{"compound": "Sr2HgAs2", "space_group": "Cmc21", "method": "r²SCAN+rVV10 with independent particles and HSE06's gap", "absorption coefficient at 1310 nm [per μm]": 1.47}